Q: What does r²SCAN+rVV10 give for a top Co atom (originally bonded to 5 Cl) carrying 1 acac (the surface has 1 Cl fewer) on CoCl2(10-14) (1.49 nm² cell)?
A: The Bader charge of the Co atom is 1.25 e, the total Bader charge of the ligands is -0.63 e, the outward displacement of the Co atom is 0.10 Å, the length of the Co atom's shortest bond to the surface is 2.33 Å and the number of the Co atom's remaining bonds to the surface is 4.